Computed values

When orthorhombic Zn2Mg5Ca [Immm] is calculated with r2SCAN, the volumetric mass density is 2.73 g cm⁻³, the decomposition energy ΔEd (compound minus competing phases) is 13 meV/atom, the cohesion energy is 1.81 eV atom⁻¹ and the density of states at the Fermi level is 0.38 per eV per atom.